With r2SCAN+U+rVV10, we obtain for Sr2CuF6(0 1 0) surface (Cmce, No. 64) a surface energy σ of 0.74 J/m^2.